Computed values

- hexagonal hafnium beryllium boride Hf3BeB5 in P-62m, #189, spin-orbit: if heavy: Ziman's formula (on r2SCAN's electron-phonon coupling, with PBEsol's spin-orbit correction) rise of the phonon-limited resistivity with temperature at 300 K 0.484 % per K